Computed values

V₂CSb (P6₃/mmc, No. 194), in the Ti₂CSb lattice; r2SCAN meta-GGA; average DOS within approximately ±0.2 eV of the Fermi level 0.860 states/eV per atom; elastic stiffness c11 166.4 GPa; elastic stiffness c12 98.31 GPa; elastic stiffness c13 11.76 GPa; elastic stiffness c33 107.9 GPa; elastic stiffness c44 -20.05 GPa
Nb₃TiB₂Sn₂ (P3m1, No. 156); DFT (PBEsol); average DOS within approximately ±0.2 eV of the Fermi level 0.476 states/eV per atom; G_VRH 87.22 GPa; Young's modulus (Voigt–Reuss–Hill average) 220.2 GPa; elastic stiffness c11 241.6 GPa; elastic stiffness c12 98.91 GPa; elastic stiffness c13 112.2 GPa
BaYCu₂Ga₂ (P3̄m1, No. 164); r2SCAN meta-GGA; average DOS within approximately ±0.2 eV of the Fermi level 0.629 states/eV per atom
Tl2CdTe2 (P21/m); DFT (PBEsol); average DOS within approximately ±0.2 eV of the Fermi level 0.030 states/eV per atom
Ti4MnAu3 (P4/mmm); DFT-LDA; average DOS within approximately ±0.2 eV of the Fermi level 0.935 states/eV per atom; largest atomic spin magnetic moment 0.000 μB
La5BiSe4 (I4/m); DFT (PBEsol); average DOS within approximately ±0.2 eV of the Fermi level 0.545 states/eV per atom
Pb₃Ge₇ (I4̄m2, No. 119), in the Sn₃Ge₇ lattice; DFT-LDA; average DOS within approximately ±0.2 eV of the Fermi level 0.190 states/eV per atom
Zr2Co2Li (Immm), -1% uniaxial strain along [010]; MS2 (remark: doubtful: the average over energy may be far from the value at the Fermi level itself, and can even change the other way); average DOS within approximately ±0.2 eV of the Fermi level 0.777 states/eV per atom
Mg4Pt3In (P4/mmm); DFT (PBEsol); average DOS within approximately ±0.2 eV of the Fermi level 0.296 states/eV per atom
NiMoH₆ (R3̄m, No. 166); DFT (PBEsol); average DOS within approximately ±0.2 eV of the Fermi level 0.331 states/eV per atom; G_VRH 50.37 GPa; Young's modulus (Voigt–Reuss–Hill average) 137.1 GPa; Poisson's ratio νH in the Hill approximation 0.361; longitudinal sound speed in the polycrystalline material 6.232 km/s; polycrystalline transverse sound velocity 2.905 km/s
V₂CrSi₆ (C222, No. 21), under biaxial strain of +3% in the (100) plane, other dimensions fixed; WC; average DOS within approximately ±0.2 eV of the Fermi level 0.631 states/eV per atom
Cs₂OsCl₂Br₄ (I4/mmm, No. 139); BLYP; average DOS within approximately ±0.2 eV of the Fermi level 0.695 states/eV per atom; spin polarization ratio near the Fermi energy -99.89 %; largest atomic spin magnetic moment 1.325 μB
Hf4InGaC2 (R-3m); r2SCAN+SOC; average DOS within approximately ±0.2 eV of the Fermi level 0.242 states/eV per atom
1T-PtSe₂, strained +2.25% in shear between [11̄00] and [112̄0]; DFT (PBEsol); average DOS within approximately ±0.2 eV of the Fermi level 0.231 states/eV per atom; mean magnitude of the group velocity on the Fermi surface 3.731 10⁵ m/s
C40 TiSi₂ (P6₂22, No. 180), at 1.5 GPa; WC; average DOS within approximately ±0.2 eV of the Fermi level 0.395 states/eV per atom
VFe5Cu2 (I4/mmm); WC (remark: doubtful); average DOS within approximately ±0.2 eV of the Fermi level 0.876 states/eV per atom; spin polarization ratio near the Fermi energy -35.57 %; largest atomic spin magnetic moment 2.338 μB
Ag2IrBr6 (Fm-3m); DFT (PBEsol); average DOS within approximately ±0.2 eV of the Fermi level 0.660 states/eV per atom
Al2GaSb2As (I4mm); DFT-LDA; average DOS within approximately ±0.2 eV of the Fermi level 0.519 states/eV per atom
ZrNi₂As₂ (I4/mmm, No. 139); MS-PBEl; average DOS within approximately ±0.2 eV of the Fermi level 0.487 states/eV per atom
CTe₂ (Cmce, No. 64), at 3 GPa; HSE06+D3(BJ); average DOS within approximately ±0.2 eV of the Fermi level 0.062 states/eV per atom
Ta₂GaC MAX phase; SOGGA; average DOS within approximately ±0.2 eV of the Fermi level 0.368 states/eV per atom
ZrNb2Ti3Ge2Si (Amm2), -2.4% biaxial strain in the (010) plane; DFT-LDA; average DOS within approximately ±0.2 eV of the Fermi level 0.398 states/eV per atom
Zn₂Al₃ (P3̄m1, No. 164); HSE06 hybrid DFT; average DOS within approximately ±0.2 eV of the Fermi level 0.348 states/eV per atom
Cr3Cu (Cmmm); r2SCAN meta-GGA; average DOS within approximately ±0.2 eV of the Fermi level 0.775 states/eV per atom; mean magnitude of the group velocity on the Fermi surface 3.782 10⁵ m/s; G_VRH 94.36 GPa; Young's modulus (Voigt–Reuss–Hill average) 250.4 GPa; Poisson's ratio νH in the Hill approximation 0.327; longitudinal sound speed in the polycrystalline material 6.766 km/s
Ga₃PAs₂ (P3̄m1, No. 164), in the In₃PAs₂ lattice; DFT (PBEsol); average DOS within approximately ±0.2 eV of the Fermi level 0.626 states/eV per atom
Hf₂Zr₂C₃O (R3̄m, No. 166), at 5 GPa; SOGGA11; average DOS within approximately ±0.2 eV of the Fermi level 0.287 states/eV per atom
Co2Pt2PdNi (P4mm), -1.5% biaxial strain in the (001) plane; mBEEF; average DOS within approximately ±0.2 eV of the Fermi level 0.886 states/eV per atom; spin polarization ratio near the Fermi energy -63.80 %; largest atomic spin magnetic moment 2.101 μB
HfMoNb (P4/nmm, No. 129); DFT (PBEsol); average DOS within approximately ±0.2 eV of the Fermi level 1.245 states/eV per atom; G_VRH 30.75 GPa; Young's modulus (Voigt–Reuss–Hill average) 86.73 GPa; elastic stiffness c11 272.7 GPa; elastic stiffness c12 115.2 GPa; elastic stiffness c13 112.2 GPa
BaCaRh₄In₂ (P2/m, No. 10), +3.6% (001) biaxial strain; r2SCAN meta-GGA; average DOS within approximately ±0.2 eV of the Fermi level 0.718 states/eV per atom; total energy per atom referenced to zero strain 18.58 meV atom⁻¹; mean in-plane stress σ∥ (positive = tensile) 3.363 GPa
MgMnZn (P4/nmm, No. 129); DFT-LDA; average DOS within approximately ±0.2 eV of the Fermi level 0.611 states/eV per atom
TiSe3 (Cmcm), -1.2% biaxial strain in the (010) plane; GFN1-xTB (tight binding); average DOS within approximately ±0.2 eV of the Fermi level 0.244 states/eV per atom; total energy per atom referenced to zero strain 2.067 meV atom⁻¹; mean in-plane stress σ∥ (positive = tensile) -1.562 GPa
Pd₃Se₄ (C2/m, No. 12), under uniaxial strain of -1% in the [100] direction; GAM; average DOS within approximately ±0.2 eV of the Fermi level 0.484 states/eV per atom